First-principles data

## Zn3GeO4 (space group R3m, rhombohedral), ε_biax = -1% in the (0001) plane
rev-vdW-DF2 results
V/N: 12.4 Å³ per atom

## NbTa3S4Se4 (space group P3m1, trigonal)
PBE+D3(BJ) results
formation energy per atom: -0.98 eV per atom